DFT results

| compound | space group | case | functional | E_vac − E_VBM [eV] |
|---|---|---|---|---|
| chalcopyrite CdSiAs2 | - | (110) surface | DFT-r2SCAN | 5.4 |
| CoAuS2 | R-3m | (01-12) surface, no spin | DFT-r2SCAN | 5.6 |
| bismuth protactinium chloride (BiPaCl8) | Pnma, #62 | (101) surface | r2SCAN+rVV10 | 8.2 |
| zinc-blende BeS | F-43m | (110) surface | r2SCAN+rVV10 | 6.7 |
| AgAlI4 | I-4 | (100) surface | DFT-r2SCAN | 6.6 |
| yttrium vanadium oxide (YVO4) | I4_1/amd, #141 | (100) surface | DFT-r2SCAN | 7.6 |
| RbAgMoS4 | I-4 | (100) surface | r2SCAN+rVV10 | 5.9 |
| CaScCCl | P63mc | (10-10) surface | DFT-r2SCAN | 3.1 |
| RbKBa5MgFe4W2O19 | P3m1, #156 | (11-20) surface | DFT-r2SCAN | 4.4 |
| lithium vanadium phosphide (Li5VP3) | Imm2, #44 | (010) surface | DFT-r2SCAN | 3.4 |
| In2GeTe | I-42d, #122 | (110) surface | r2SCAN+rVV10 | 4.8 |
| Mg2(CH2O2N)(BO3) | Ama2, #40 | (010) surface | DFT-r2SCAN | 7.2 |
| sellaite (MgF2) | - | (110) surface | DFT-r2SCAN | 9.3 |
| NaBa2BrO6 | Fm-3m, #225 | (111) surface | DFT-r2SCAN | 3.8 |
| zinc palladium fluoride (ZnPdF6) | R-3, #148 | (01-12) surface | DFT-r2SCAN | 9.5 |
| NbPO5 | P4_2/m, #84 | (001) surface | DFT-r2SCAN | 8.0 |